{"compound": "MoW₂AlO₈", "space_group": "P2/c, #13", "method": "r2SCAN+U", "electron occupation of the 3p subshell per aluminum atom": 0.6, "centroid of the occupied Al 3p PDOS (E_VBM = 0) [eV]": -6.03, "electron occupation of the 5d subshell per tungsten atom": 3.2, "centroid of the occupied W 5d PDOS (E_VBM = 0) [eV]": -4.90, "electron occupation of the 4d subshell per molybdenum atom": 4.0, "centroid of the occupied Mo 4d PDOS (E_VBM = 0) [eV]": -2.90}
{"compound": "Ag₅Y₃", "space_group": "P6̄2m, #189", "method": "DFT-r2SCAN", "average net Bader charge per Y atom [e]": 1.69, "average net Bader charge per Ag atom [e]": -1.01}
{"compound": "SnFrS₃", "space_group": "P1̄, #2", "method": "r2SCAN+rVV10 shifted to the HSE06 gap", "refractive index at 589 nm in a direction 5° from the b axis": 2.15, "RI at 589 nm (vibration direction 25° from a)": 2.37, "n (λ = 589 nm, E at 50° to c)": 2.45}
{"compound": "ZrAgSn", "space_group": "P63mc", "method": "DFT-r2SCAN", "electron occupation of the 5p subshell per tin atom": 3.2, "tin 5p band centre (filled states only, Fermi level at zero) [eV]": -3.33}
{"compound": "NiBaSb₂", "space_group": "Fmm2, #42", "method": "r2SCAN+rVV10", "spectral width of the hyperbolic regime [eV]": 0.34, "average interband ε₂ between 800 and 2500 nm": 22}
{"compound": "SnAlF₅", "space_group": "Immm, #71", "method": "r2SCAN shifted to the HSE06 gap", "direct absorption onset at α = 1 μm⁻¹ [eV]": 5.38, "calculated absorption edge offset above Eg [eV]": 0.42, "direct absorption onset at α = 10 μm⁻¹ [eV]": 5.38, "direct optical absorption coefficient α at λ = 589 nm [per μm]": 0.00, "ideal solar conversion efficiency of a 0.5 micron thick PV cell without phonon-assisted absorption [%]": 0.0}
{"compound": "ordered BaMg₂Ge₀.₅Si₁.₅", "space_group": "P4̄m2, #115", "method": "DFT-r2SCAN", "orbital-resolved DOS at EF for Ba 5d (eV⁻¹ per Ba atom)": 0.14, "orbital-resolved DOS at EF for Ge 4s (eV⁻¹ per Ge atom)": 0.048, "orbital-resolved DOS at EF for Ge 4p (eV⁻¹ per Ge atom)": 0.46, "orbital-resolved DOS at EF for Si 3p (eV⁻¹ per Si atom)": 0.46}
{"compound": "ZnRhRuHf", "space_group": "Pmmm, #47", "method": "DFT-r2SCAN", "unsigned quadrupole coupling constant (QCC) of Zn [MHz]": 3.23, "position of the highest-frequency peak in the zinc NQR spectrum [MHz]": 0.871}
{"compound": "Ag₉Cu", "space_group": "P4/mmm, #123", "method": "DFT-r2SCAN", "cell volume per atom [Å3/atom]": 16.7}
{"compound": "Ru₃TmB₂", "space_group": "P6/mmm, #191", "method": "DFT-r2SCAN", "electron occupation of the 5d subshell per thulium atom": 1.9, "thulium 5d band centre (filled states only, Fermi level at zero) [eV]": -2.41, "electron occupation of the 4d subshell per ruthenium atom": 7.2, "ruthenium 4d band centre (filled states only, Fermi level at zero) [eV]": -2.69, "electron occupation of the 2p subshell per boron atom": 2.4, "boron 2p band centre (filled states only, Fermi level at zero) [eV]": -3.95}
{"compound": "OsMg₂EuH₈", "space_group": "P3̄m1, #164", "method": "DFT-r2SCAN", "calculated band gap Eg [eV]": 0.35}
{"compound": "UPoO", "space_group": "P4/nmm, #129", "method": "DFT-HSE06", "calculated smallest valence-to-conduction band separation at the same k-point [eV]": 0.12}